When BaBiCaF (space group #129) is calculated with PBEsol+D3, the average volume per atom is 28.6 Å^3/atom.

We ran r2SCAN+rVV10 on B₄Co₂Ta (space group #71) and found that its average volume per atom is 8.3 Å^3/atom.